Formula  Symmetry  Method  Shear elastic modulus [GPa]  Young's modulus [GPa]  Poisson's coefficient ν  Volumetric mass density [g/cm^3]  Bulk modulus of elasticity [GPa]  Universal anisotropy
YAg2SbS4  P2/m  r2SCAN  18.9  51.9  0.37  5.39  66.3  2.1
LaMoO4  C2/c  r²SCAN+U  54.8  144  0.32  6.01  129  0.25
filled skutterudite LaFe4As12  Im-3, cubic  r2SCAN  96.9  230  0.19  7.31  121  0.10
lithium zirconium fluoride Li2ZrF6  C2/c, monoclinic  r2SCAN  38.4  98.6  0.28  3.98  73.9  1.2
yttrium cobalt germanide Y3Co2Ge3  Cmcm, orthorhombic  r2SCAN  66.4  163  0.22  6.54  97.5  0.09
Ca3Ni6SiB2  R-3m, rhombohedral  r2SCAN  59.2  152  0.28  5.41  115  0.13
Ti2MnFeIr2Ga2  P-4m2  r2SCAN  64.3  171  0.33  10.8  169  3.9
ScSiTe3  P-31m, trigonal  r²SCAN+rVV10  17.2  42.3  0.23  4.95  22.6  2.4